Calculated properties

A neutral silicon-on-germanium antisite (next to 3 Ge, 2 Si, 2 Ti and 3 V) in Ge4 Si4 Ti3 V1 (space group C2) (periodic cell with 36 atoms) was studied in LDA, where its density of states within about 0.4 eV of the Fermi level equals 0.357 states/eV per atom.
Within LDA, C1 Sb1 Ti2(112̄0) surface (space group P6₃/mmc) (8.0-Å-thick slab) (remark: doubtful) is found to have a density of states within about 0.2 eV of the Fermi level of 0.621 states/eV per atom.
Within HSE12s, Au1 Ni1 Pd2(112̄0) surface (space group R3̄m) (8.3-Å-thick slab) is found to have a work function of 4.60 eV.
Al6 Cu1 Ni3 Pt2 (space group Cm) was studied in LDA, where its density of states within about 0.4 eV of the Fermi level equals 0.310 states/eV per atom.
Within r2SCAN, a (010)-oriented film of Al3 Au2 Ni1 Sc2 Zr1 (thickness ≈ 12 Å, indexed as {10-10} in the underlying hexagonal cell, Ag substituted for the outermost Au) is found to have a density of states within about 0.2 eV of the Fermi level of 0.707 states/eV per atom.
Neutral oxygen in an interstitial position in Ge8 Si7 Sn1 (space group P3m1) (32-atom supercell, elemental reference states) was studied in HSE06 (remark: doubtful: it includes the strain energy of another functional's geometry), where its formation energy equals -2.07 eV.
A lithium atom occupying a palladium lattice site (14-fold site) in Mg2 P2 Pd5 (space group P4/mmm) (1 of 20 replaced) was studied in HSE06, where its density of states within about 0.4 eV of the Fermi level equals 0.191 states/eV per atom.
An arsenic atom occupying an oxygen lattice site (4-fold site) in Mg1 O3 V1 (space group Cmcm) (1 of 18 replaced) was studied in vdW-DF-cx, where its net spin moment of the cell equals 5 μB and its largest spin moment on one atom equals 0.972 μB.
A (112̄0)-oriented film of C1 Ge4 (~7 Å thick ({110} of the parent cubic lattice), outermost Ge replaced by Sn) was studied in GAM, where its computed band gap equals 0.00 eV.
Within PBEsol, a chromium atom occupying a manganese lattice site in Mn1 Na2 O6 Te1 (space group R3) (1 of 4 replaced) is found to have a substitution energy of -0.15 eV.
Ir substituting for Fe in L12 FePd3 (space group Pm-3m) (1 in 8) was studied in BEEF-vdW (remark: doubtful), where its net spin moment of the cell equals 31 μB.
Within LDA, Sb3 Y2 Zr1(100) surface (space group I4/mmm) (8.5-Å-thick slab) (remark: doubtful: it includes the strain energy of another functional's geometry) is found to have a surface energy of 1.24 J/m².
Within SOGGA, Au4 Ca3 Ge2(110) surface (space group C2/m) (8.2-Å-thick slab) is found to have a density of states within about 0.2 eV of the Fermi level of 0.420 states/eV per atom.
Fr2 I5 Tl3(010) surface (space group C2/m) (5.1-Å-thick slab) was studied in PBEsol, where its electron affinity equals 1.95 eV.
Within SevenNet-l3i5 (machine-learned potential), Co1 Fe1 O6 Pt2 (space group Cmmm) is found to have a shear modulus (Hill average) of 54.47 GPa, a Young's modulus (Hill average) of 149.7 GPa, a highest zone-centre vibration of the computed cell of 658.8 cm⁻¹, an energy of mixing from CoPtO3 and FePtO3 in the Cmmm structure of -28.67 meV/atom, a Poisson's ratio (Hill average) of 0.374 and a longitudinal speed of sound in a polycrystal of 5.455 km/s.
Within r²SCAN+SOC, a neutral zinc self-interstitial in Ga3 La1 Zn1 (space group I4mm) (25-atom supercell, elemental reference states) is found to have a formation energy of 2.97 eV.
A tantalum atom occupying a zirconium lattice site (8-fold site) in Pb3 Te1 Zr5 (space group P6₃/mcm) (1 of 20 replaced) was studied in SOGGA11 (remark: doubtful: it includes the strain energy of another functional's geometry), where its substitution energy equals 1.50 eV.
An indium atom occupying a germanium lattice site in Ga3 Ge2 O14 Sr3 Ta1 (space group P321) (1 of 4 replaced) was studied in TM (remark: doubtful: it includes the strain energy of another functional's geometry), where its substitution energy equals 4.16 eV.
Ga1 Ni1 Rh2 Sc4(101̄0) surface (space group R3̄m) (6.5-Å-thick slab) was studied in PBEsol, where its density of states within about 0.2 eV of the Fermi level equals 0.773 states/eV per atom.
Nb1 Rb2 Se8 Ta1 Tl4 (space group P4̄2m) was studied in HLE16, where its hole mass (harmonic mean over directions) equals 0.764 m_e and its median energy of the optical transitions equals 4.907 eV.
A 2D sheet of Hf4 S4 Se1 Te3 was studied in rev-vdW-DF2, where its electron affinity equals 5.02 eV.
Within HSE06, Sr4Ga3Ge (space group Pmm2) is found to have a density of states within about 0.4 eV of the Fermi level of 0.505 states/eV per atom.
Within LDA, an antimony atom occupying a sulfur lattice site in 2H-tantalum disulfide (1 of 16 replaced) (remark: doubtful: it includes the strain energy of another functional's geometry) is found to have a substitution energy of 2.48 eV.
Fe2 Pd6 V1 (space group Fmmm) was studied in r2SCAN (remark: doubtful), where its computed band gap equals 0.00 eV.